DFT results

Formula, Symmetry, Case, Method, Remark, Result
wurtzite AlN, P63mc, "Sc on Al's site next to interstitial H, net spin 0 μB at charge +1 and 1 μB at charge 0, in a metastable form at charge 0", DFT-r2SCAN, one charge is never the lowest (negative U); such energies were too low in their lab check, vertical photoionisation energy for electron release from charge state 0 1.83 eV; vertical photoluminescence energy for hole capture at charge 0 3.08 eV
monoclinic HfO2, -, "Al-Al pair (Al_Hf–Al_Hf), total magnetic moment 2 μB for q = +2 and 1 μB for q = +1", DFT-HSE06, the same atoms are lower as another defect; the host also self-traps holes; such energies were too low in their lab check, "vertical excitation energy from the VBM to the defect level, initial charge state +2 1.83 eV"
alpha-quartz SiO2, -, "H-P pair (H_i–P_Si), total magnetic moment 0 μB for q = 0 and 1 μB for q = -1", DFT-HSE06, one charge is never the lowest (negative U); such energies were too low in their lab check, vertical photoionisation energy for electron release from charge state -1 2.83 eV; vertical photoluminescence energy for hole capture at charge -1 4.99 eV
α-Al2O3, -, "Si incorporated on the Al sublattice (Si_Al), total magnetic moment 1 μB for q = -2 and 0 μB for q = -3", HISS, such values missed their lab check, vertical photoionisation energy for electron release from charge state -3 3.69 eV; vertical photoluminescence energy for hole capture at charge -3 5.75 eV